Simulation summary

Within PBEsol + defect scattering theory, a substitutional Ru impurity at the Al site (RuAl) in intermetallic RhAl (Pm-3m) (remark: not checked against measurements; it's magnetic in only some functionals) is found to have a residual resistivity per atomic percent in the dilute limit of 25.1 μΩ cm per at.%.

the bond-breaking step that turns adsorbed SiF2N(CH3)2 into adsorbed SiFN(CH3)2 plus fluorine adatom on Co/Si-terminated CoSi(100) was studied in harmonic transition-state theory on optB88-vdW//rev-vdW-DF2 (remark: the same calculation in rev-vdW-DF2 missed its lab check on barriers), where its decadic logarithm of the forward rate coefficient in s⁻¹ at 200 °C equals -0.1, its decadic logarithm of the forward rate coefficient in s⁻¹ at 300 °C equals 2.1, its decadic logarithm of the forward rate coefficient in s⁻¹ at 400 °C equals 3.7 and its log10 of the reverse rate constant in s⁻¹ at 300 °C, per site at unit coverages equals 10.0.

Within r2SCAN+rVV10//rev-vdW-DF2, BH2OC(CH3)(CHC(CH3)(O))/Ru(10-11) (remark: the same calculation in rev-vdW-DF2 missed its lab check; some starts fell apart, so it may be short-lived) is found to have an E_ads (negative if bound) of -3.45 eV and a formation energy referenced to gas-phase BH3, H2O, CH4 and H2 of 0.81 eV.

Within RPBE//r2SCAN+rVV10, a full inhibitor layer of chlorotrimethylsilane (bound by SiMe3Cl → SiC3H9* + Cl*) on bare W(110) (1.48 nm² cell, 2.0 molecules per nm²) (remark: r2SCAN+rVV10 missed its lab check on layers' densities and losses; its electronic state is in doubt) is found to have an average reaction energy per molecule of -0.34 eV and a ΔE_rxn for re-adsorbing the most weakly bound molecule of -0.01 eV.

the gas-phase reaction ZrCp2Cl2 + H2O → ZrCp2Cl(OH) + HCl was studied in transition-state theory on CCSD(T)//PBE0-D3(BJ) (remark: not checked against measurements; the saddle lies below the separated products; the barrier from the reactants' complex may be much higher), where its log10(k′/s⁻¹), with k′ the pseudo-first-order rate constant at 100 Pa co-reactant and 200 °C equals -1.5, its log10(k′/s⁻¹), with k′ the pseudo-first-order rate constant at 100 Pa co-reactant and 300 °C equals -0.9 and its log10(k′/s⁻¹), with k′ the pseudo-first-order rate constant at 100 Pa co-reactant and 400 °C equals -0.5.

Within r2SCAN, interstitial Ag in amorphous Ta36Si14N50 (geometry-optimized from the largest cavities, site average) (remark: a learned potential made the glass) is found to have a Bader charge of Ag at its equilibrium site of 0.26 e, a volume assigned to silver at rest by Bader partitioning of the charge density of 16.3 Å³, an Ag magnetic moment at the energy minimum of 0.0 μ_B and a separation of the silver atom from its closest neighbor in the relaxed state of 2.23 Å.

Within r2SCAN + a Boltzmann size-effect model, W5Si3 (I4/mcm) ((001) top surface, current in that plane and perpendicular to [100], single crystal with fully diffuse surfaces) (remark: not checked against measurements; its bulk resistivity comes from a calculation that missed its lab check) is found to have a line resistivity at 295 K (5 nm CD, aspect ratio 1) of 75.2 μΩ cm, a line resistivity at 295 K (10 nm CD, aspect ratio 1) of 59.2 μΩ cm and a line resistivity at 295 K (20 nm CD, aspect ratio 1) of 51.6 μΩ cm.

gaseous AlF3(NCMe) (name: (acetonitrile)trifluoroaluminium) was studied in r2SCAN-D4//ωB97X-D3(BJ) (remark: not checked against measurements), where its first vertical ionization energy equals 11.88 eV, its adiabatic ionization energy (AIE) equals 11.57 eV, its electron affinity (adiabatic) equals 1.10 eV and its first VDE of the corresponding monoanion equals 2.69 eV.